DFT results

| formula | symmetry | case | method | result |
|---|---|---|---|---|
| Hf3ZrV4C6N2 | Pm | - | r²SCAN | formation energy -1.01 eV per atom |
| Mg3CuAl3Ge2(10-10) slab | P-62m, No. 189 | 17.4 Å film | LDA | density of states within about 0.2 eV of the Fermi level 0.257 states/eV per atom |
| MgAu2F8 | C2/m | sheet, 2 layers | r2SCAN+D3(BJ) | ionization energy 8.43 eV |
| Ir2ZnGa(110) slab | P4/mmm, No. 123 | 6.4 Å film | TM | density of states within about 0.2 eV of the Fermi level 0.652 states/eV per atom |